Calculated properties

* (110)-oriented Ag4RuY5 surface (P4/mmm, #123), thickness t = 9.9 Å: hybrid DFT (HSE06) average DOS within approximately ±0.2 eV of the Fermi level 0.671 states/eV per atom
* VCrFe2 (F-43m), (110) surface, 4.0 Å film: DFT (PBEsol) average DOS within approximately ±0.2 eV of the Fermi level 1.247 states/eV per atom, spin polarization near the Fermi level 1.60 %, largest local magnetic moment (spin contribution) 1.709 μ_B
* (001)-oriented NiCrP surface (Pnma, #62), thickness t = 6.7 Å: DFT (PBEsol) (remark: not the ground state) average DOS within approximately ±0.2 eV of the Fermi level 0.832 states/eV per atom, spin polarization near the Fermi level 16.92 %, largest local magnetic moment (spin contribution) 2.736 μ_B
* SrPdAuAs2 (P4/nmm), (100) surface, 8.9 Å film: DFT (r2SCAN) average DOS within approximately ±0.2 eV of the Fermi level 0.379 states/eV per atom